Crystal  Space group  System  Theory  Remark  Result
amorphous Al2O3 on amorphous SiO2  -  O atom (bonded to 3 Al at 1.78 to 1.88 Å; 2.5 Å from the defect's centre; 3.1 Å into the amorphous Al2O3 from the interface) at an O vacancy (charge 0; 3.7 Å into the amorphous Al2O3 from the interface) in a stack  HSE06 ΔSCF  atoms' shifts narrowly missed their lab check; one small model of the interface  O 1s XPS peak shift toward higher binding energy from the average position inside the amorphous Al2O3 before the defect is introduced -0.44 eV
Co(CO)3(NO)_ad on the CoAl(110) facet terminated by both Al and Co and already bearing CH3 at a surface density of 4.4 nm⁻²  -  A = 0.91 nm²  rev-vdW-DF2  a rough estimate, and no saddle  energy cost of forcing the molecule through the layer, with respect to the gas 0.40 eV
the reaction HfCp2(NH)Cl* → HfCp2(NH)* + Cl* on Hf/N-terminated HfN(100)  -  -  rev-vdW-DF2  this method missed its lab check  ETS − EIS, with the adsorbed reactant as initial state 0.12 eV
α-Al2O3  -  C_O center, M_tot = 1 μ_B at q = +1, M_tot = 2 μ_B at q = 0  r²SCAN  one charge is never the lowest (negative U); a lower electronic state was found; one vibration describes it poorly; such values missed their lab check  Huang–Rhys factor on the q = +1 potential energy surface, starting from the q = 0 structure 20; effective mode energy in charge state +1, one-dimensional +1/0 configuration coordinate 67 meV; Huang–Rhys factor on the q = 0 potential energy surface, starting from the q = +1 structure 85; effective mode energy in charge state 0, one-dimensional +1/0 configuration coordinate 54 meV
gaseous MoCl(NCMe)2  -  name: bis(acetonitrile)chloromolybdenum  r2SCAN-D4//ωB97X-D3(BJ)  not checked against measurements; the ion may have a lower form  adiabatic EA 1.34 eV
GaAs  -  V_Ga–Se_As, charge 0, spin 1, about Cs symmetry, nucleus: As with 4 Ga at 2.45 to 2.47 Å, 4.08 Å from the atom with the most spin, mean of 2 alike  PBEsol on HSE06 geometries  the ground state is unsure  arsenic-75 quadrupolar coupling constant CQ 9.37 MHz; atomic spin population (Voronoi partitioning) 0.045 electrons
BP  No. 216  under uniaxial tension along [110], all other stress components relaxed  r²SCAN  -  interatomic distance of the most elongated B-P neighbor pair at 0% strain in tension 1.964 Å; interatomic distance of the most elongated B-P neighbor pair at 1% strain in tension 1.973 Å; interatomic distance of the most elongated B-P neighbor pair at 2.5% strain in tension 1.988 Å; interatomic distance of the most elongated B-P neighbor pair at 5% strain in tension 2.015 Å; interatomic distance of the most elongated B-P neighbor pair at 7.5% strain in tension 2.043 Å; interatomic distance of the most elongated B-P neighbor pair at 10% strain in tension 2.071 Å
1T-SnS2 monolayer, free-standing, with adjacent upper-face and lower-face S vacancies at minimum separation and one Y atom  -  -  HSE06+rVV10 on r2SCAN+rVV10 geometries  the same calculation in r2SCAN+rVV10 missed its lab check; a lower state that displaces an atom of the sheet isn't counted  depth of the deepest binding site below the free-atom energy (positive if bound) 6.61 eV; relative energy of the deepest site (zero: adatom on pristine sheet) -0.76 eV
GaN(10-10):OH,H (one OH per top Ga, one H per top N) + 6.1 HF nm⁻²  -  cell area 0.99 nm²  r2SCAN+rVV10  a rebuilt layer, which a real surface needn't reach; from a provisional projection  mean ICOHP per H-O bond, added H with 1 O neighbors -9.25 eV; average H–O ICOBI of added H atoms coordinated to 1 O 0.79
amorphous Ga-Zn-O with Ga:Zn = 5:1  -  O atom (bonded to 3 Ga and 1 Zn; 3.75 Å from the defect) at an O vacancy (charge 0; the missing O was bonded to 3 Ga; nearest metals Ga at 1.5 Å, Ga at 1.5 Å, Ga at 2.4 Å, Ga at 2.9 Å and Ga at 3.3 Å)  r²SCAN  not checked against measurements; a learned potential made the glass; with the core hole its sign may differ  initial-state chemical shift of the O 1s binding energy from its mean in the defect-free film 0.17 eV; initial-state O 1s core-level shift (CLS) from the same atom's binding energy in the pristine structure 0.00 eV
non-crystalline In–Ga–Zn oxide with [In]:[Ga]:[Zn] = 3:1:1  -  In atom (bonded to 5 O; 3.69 Å from the defect) at an O vacancy with one H 3.9 Å away (charge -1; as H on metal; the missing O was bonded to 2 In and 1 Zn; the metals nearest to the vacant site are Ga at 1.1 Å, Zn at 1.8 Å, Zn at 2.0 Å, In at 3.3 Å and Zn at 3.4 Å)  r²SCAN  such values missed their lab check, which had only other elements; a learned potential made the glass; it may ionize in a larger cell; metals trap two of the electrons, and in HSE06 such forms are almost never as stable as charge +1  quadrupole coupling constant C_Q of ¹¹⁵In -285 MHz; asymmetry ηQ of the quadrupole coupling tensor 0.53
surface reaction cyclo[CCHCHCH(O)CHCH](ads) → cyclo[CCCHCH(O)CHCH](ads) + H(ads) on Ir(100)  -  -  r2SCAN+rVV10//rev-vdW-DF2  not checked against measurements  ΔE_rxn (species adsorbed separately) -0.04 eV